Computed values

formula	space group	theory	result
hexagonal yttrium(III) fluoride	P6_3/mmc	r²SCAN	nearest-neighbour bond length d(Y–F) 2.26 angstrom
rhombohedral Sc2Fe3Ir	R-3m	r²SCAN	mean atomic volume 15.3 Å3/atom
tetragonal CsSn	I4_1/acd	r2SCAN shifted to the HSE06 gap	refractive index at 589 nm (E ⊥ c) 3.94; refractive index at 589 nm for light polarized along c 3.88
CuGaAl6	P4/mmm	r²SCAN	ΔE_f 0.01 eV atom⁻¹
Cs2RbIn9	I-4m2	r2SCAN shifted to the HSE06 gap	refractive index at 589 nm (E ⊥ c) 3.57; refractive index at 589 nm for light polarized along c 4.40
monoclinic Fe2SbTe3	Pm	r²SCAN	nearest-neighbour bond length d(Fe–Sb) 2.54 angstrom; nearest-neighbour bond length d(Fe–Te) 2.54 angstrom
ScWCr4	F-43m	r²SCAN	ε′(633 nm) 0.17; imaginary relative permittivity (2nk) at 633 nm 52
monoclinic CuPtTe4	P2/m	r2SCAN+rVV10	elastic constant C46 11.1 GPa